Simulation summary

ScUO4 (space group P21/c) by r²SCAN+U shifted to the HSE06 gap → energy at which direct absorption first reaches 1 per micrometre 4.16 eV, calculated absorption onset relative to the band gap 0.56 eV, energy at which direct absorption first reaches 10 per micrometre 5.31 eV, direct absorption coefficient at 589 nm 0.00 per μm, limiting efficiency of a 0.5-micrometre-thick solar cell based on the direct absorption spectrum 0.1 %
AuFe4Zr (space group F-43m, #216) by r2SCAN meta-GGA → unscreened free-carrier plasma energy ħω_p 3.06 eV, lowest plasmon frequency 13.09 eV, −ε1/ε2 at 633 nm 0.23, solar energy absorption of an opaque layer 39 %, visible transmittance T_vis at a film thickness of 10 nm 20 %, average interband contribution to Im(ε) in the 800–2500 nm range 54
GaHf3Sb2Zr3 (space group P-62m, #189) by r2SCAN meta-GGA → single-crystal elastic constant C11 223 GPa, single-crystal elastic constant C12 84.7 GPa, single-crystal elastic constant C13 84.5 GPa, single-crystal elastic constant C33 167 GPa, single-crystal elastic constant C44 76.3 GPa
In3Sn3Bi (space group P-1) by r2SCAN meta-GGA → Bader partial charge averaged over In sites 0.09 e, Bader partial charge averaged over Sn sites -0.04 e, Bader partial charge averaged over Bi sites -0.15 e
AgBeBr4Tl (space group P21/m, #11) by r²SCAN+rVV10 → Be–Br nearest-neighbor distance 2.17 Å, Ag–Br nearest-neighbor distance 2.67 Å, Tl–Br nearest-neighbor distance 3.31 Å
CaMgRh4 (space group F-43m, #216) by r2SCAN meta-GGA → real relative permittivity (n² − k²) at 633 nm -18, optical dielectric constant (imaginary part, 633 nm) 19
B4BiCr3O12 (space group R32, #155) by r²SCAN+U → in-plane (ab) electron effective mass 3.2 m_e, electron effective mass along the c axis 4.2 m_e
AgBaTe2 (space group P4/nmm, #129) by r²SCAN+rVV10 → real relative permittivity (n² − k²) at 633 nm 4.4, optical dielectric constant (imaginary part, 633 nm) 1.3
SbS8Cl3 (space group P-1) by r²SCAN+rVV10 shifted to the HSE06 gap → long-wavelength refractive index 2.17, electronic contribution to the dielectric constant 4.73, n at 589 nm 2.27, Δn(λ → ∞) 0.289, birefringence at 589 nm 0.336, reciprocal dispersive power 16
C8H6BrN (space group P-1, #2) by r²SCAN+rVV10 → Bader partial charge averaged over C sites 0.12 e, Bader partial charge averaged over H sites 0.06 e, Bader partial charge averaged over N sites -1.29 e, Bader partial charge averaged over Br sites -0.03 e
AgMgPdPt (space group Pmmm, #47) by r2SCAN meta-GGA → D(EF) with spin-orbit interaction 0.39 per eV per atom
Au5PtZn6 (space group Immm, #71) by r2SCAN meta-GGA → volume 15.4 Å³/atom